Calculated properties

Within r2SCAN, Ru4Pt3 (I4/mmm) is found to have a volume of 14 Å³ per atom.
Na substituting for Ca in Ca2MoO5 (C2) (1 in 8) was studied in r2SCAN+D3(BJ), where its net spin magnetic moment per cell equals 1 μB and its maximum spin magnetic moment on a single atom equals 0.515 μB.
Within r2SCAN, a (100)-oriented surface of AgCu3 (P4/nmm) (film 4.1 angstroms in thickness) is found to have a ⟨dNN⟩ of 2.507 Å, an extent of the slab's atomic coordinates along the surface normal of 2.993 Å and a shortest interatomic distance of 2.420 Å.
Within r2SCAN, Mg2Au3Ag3Hg (Cm) is found to have a DOS near EF (about ±0.4 eV) of 0.266 states/eV per atom.